Formula	System	Method	Remark	Result
low-density amorphous InGaZnO4 (5.24 g/cm³)	Ga atom (bonded to 4 O; 3.80 Å from the defect) at interstitial H (charge -1; as a hydroxyl; nearest metals Ga at 2.5 Å, In at 2.6 Å, Zn at 2.8 Å, In at 3.0 Å and In at 3.1 Å)	HSE06 on r²SCAN geometries	such values missed their lab check; a learned potential made the glass; metals trap two of the electrons, and in HSE06 such forms are almost never as stable as charge +1	C_Q(⁷¹Ga) 14.9 MHz
amorphous mixed oxide of indium, gallium and zinc in the atomic proportions 4:2:3	Ga atom (bonded to 5 O; 3.73 Å from the defect) at an O vacancy holding one H (charge +1; as H on metal; the missing O was bonded to 3 In; nearest metals In at 2.1 Å, In at 2.2 Å, In at 2.4 Å, In at 3.1 Å and In at 3.2 Å)	DFT (r2SCAN)	such values missed their lab check; a learned potential made the glass	C_Q(⁷¹Ga) -12.2 MHz; quadrupolar asymmetry 0.88
amorphous Ga2O3	Ga atom (neighbours O at 1.83, 1.86 and 1.87 Å; H at 1.55 Å; nearest metal Ga at 3.04 Å; 1.55 Å from the defect) at an O vacancy holding one H (charge -1; as H on metal; the missing O was bonded to 3 Ga; nearest metals Ga at 1.3 Å, Ga at 1.6 Å, Ga at 2.6 Å, Ga at 3.5 Å and Ga at 3.5 Å)	LAK on r²SCAN geometries	such values missed their lab check; a learned potential made the glass; metals trap two of the electrons, and in HSE06 such forms are almost never as stable as charge +1	C_Q(⁷¹Ga) 15.1 MHz; quadrupolar asymmetry 0.85
amorphous indium-gallium oxide (1:1 In:Ga)	Ga atom (bonded to 4 O; 3.77 Å from the defect) at interstitial H (charge -1; as a hydroxyl; nearest metals Ga at 2.3 Å, In at 2.5 Å, In at 2.8 Å, In at 3.1 Å and In at 3.4 Å)	HSE06 on r²SCAN geometries	such values missed their lab check; a learned potential made the glass; metals trap two of the electrons, and in HSE06 such forms are almost never as stable as charge +1; includes a lasting rearrangement of the glass	C_Q(⁷¹Ga) 20.7 MHz
amorphous In-Ga-Zn oxide (In:Ga:Zn = 2:1:1)	Ga atom (bonded to 4 O; 3.88 Å from the defect) at an O vacancy holding one H (charge -1; as H on metal; the missing O was bonded to 3 In and 1 Ga; nearest metals In at 1.8 Å, In at 2.4 Å, Ga at 2.6 Å, In at 3.5 Å and In at 3.6 Å)	DFT (r2SCAN)	such values missed their lab check; a learned potential made the glass; it may ionize in a larger cell; metals trap two of the electrons, and in HSE06 such forms are almost never as stable as charge +1; includes a lasting rearrangement of the glass	C_Q(⁷¹Ga) -18.4 MHz; quadrupolar asymmetry 0.82
amorphous In-Ga-Zn oxide (In:Ga:Zn = 4:1:1)	Ga atom (bonded to 5 O; 3.95 Å from the defect) at an O vacancy holding one H (charge +1; as H on metal; the missing O was bonded to 3 In and 1 Ga; nearest metals In at 2.1 Å, Ga at 2.2 Å, In at 2.3 Å, In at 2.7 Å and Zn at 3.0 Å)	LAK on r²SCAN geometries	such values missed their lab check; a learned potential made the glass	C_Q(⁷¹Ga) 10.1 MHz
amorphous gallium-zinc oxide (1:1 Ga:Zn)	Ga atom (bonded to 4 O at 1.80 to 1.90 Å), defect-free, quenched sample 2	DFT (r2SCAN)	such values missed their lab check; a learned potential made the glass	C_Q(⁷¹Ga) 14.5 MHz; quadrupolar asymmetry 0.65
amorphous mixed oxide of indium, gallium and zinc in the atomic proportions 1:1:2	Ga atom (bonded to 4 O at 1.83 to 1.97 Å), defect-free, quenched sample 5	LAK on r²SCAN geometries	such values missed their lab check; a learned potential made the glass	C_Q(⁷¹Ga) 14.9 MHz
amorphous mixed oxide of indium, gallium and zinc in the atomic proportions 2:1:2	Ga atom (bonded to 5 O at 1.88 to 2.04 Å), defect-free, quenched sample 1	DFT (r2SCAN)	such values missed their lab check; a learned potential made the glass	C_Q(⁷¹Ga) 13.6 MHz; quadrupolar asymmetry 0.42
amorphous gallium-zinc oxide (2:1 Ga:Zn)	Ga atom (bonded to 4 O at 1.80 to 1.93 Å) (the higher in coupling of 2 such), defect-free, quenched sample 2	DFT (r2SCAN)	such values missed their lab check; a learned potential made the glass	C_Q(⁷¹Ga) 12.9 MHz; quadrupolar asymmetry 0.31
amorphous mixed oxide of indium, gallium and zinc in the atomic proportions 1:3:6	Ga atom (bonded to 5 O at 1.88 to 2.06 Å), defect-free, quenched sample 3	LAK on r²SCAN geometries	such values missed their lab check; a learned potential made the glass	C_Q(⁷¹Ga) -6.7 MHz
amorphous gallium-zinc oxide (5:1 Ga:Zn)	Ga atom (bonded to 5 O; to 4 O without the defect; 3.42 Å from the defect) at interstitial H (charge -1; as H on metal; nearest metals Ga at 1.6 Å, Ga at 2.1 Å, Ga at 3.0 Å, Ga at 3.1 Å and Zn at 3.3 Å)	HSE06 on r²SCAN geometries	such values missed their lab check; a learned potential made the glass; usually not the lowest form at this charge; includes a lasting rearrangement of the glass	C_Q(⁷¹Ga) 12.5 MHz
amorphous mixed oxide of indium, gallium and zinc in the atomic proportions 1:1:4	Ga atom (neighbours O at 1.80, 1.80, 1.82 and 1.92 Å; nearest metal Zn at 2.91 Å; 2.46 Å from the defect) at interstitial H (charge +1; as a hydroxyl; nearest metals Ga at 2.5 Å, Zn at 2.5 Å, Zn at 2.5 Å, Zn at 2.6 Å and Zn at 2.9 Å)	DFT (r2SCAN)	such values missed their lab check; a learned potential made the glass	C_Q(⁷¹Ga) 12.9 MHz; quadrupolar asymmetry 0.69